Simulation summary

Crystal	Symmetry	Method	Mean Bader basin volume V_Bader of Rb [Å3]	Mean Bader basin volume V_Bader of As [Å3]	Mean Bader basin volume V_Bader of S [Å3]
Rb3AsS3	P213, #198	r2SCAN+rVV10	29.1	27.2	37.4